B₄N₂PAs [#8]
functional: HSE
calculated Eg: 0.99 eV

LaNiO2 [P4/mmm]
functional: GGA-PBEsol
density of states within about 0.2 eV of the Fermi energy: 0.316 states/eV per atom
mean Fermi speed: 4.861 10⁵ m/s
degree of spin polarisation around EF: -8.76 %
largest atomic spin magnetic moment: 0.119 μB